Compound	Case	Functional	Single-axis r.m.s. atomic displacement √⟨u²⟩ of Mg at T = 298 K (r2SCAN meta-GGA) [Å]
chalcopyrite MgSiAs₂	element: Mg	r2SCAN+rVV10, harmonic	0.116